Calculated properties

Task: estimate the PBE0 result for Na2Ca11Mg21Pt2O36 (space group Cm).
Answer: enthalpy of formation -2.6 eV atom⁻¹

Q: What does r²SCAN give for L12 TaCo3 (space group Pm-3m)?
A: The enthalpy of formation is -0.1 eV atom⁻¹.